Calculations on Al2B4N3P3 (Cm) with DFT (PBEsol) yield an Al–neighbour distance averaged over the 2 closest atoms of 1.870 Å.

Calculations on In3Al2N2As3 (Cm) with DFT (PBE) yield an Al–neighbour distance averaged over the 2 closest atoms of 2.011 Å.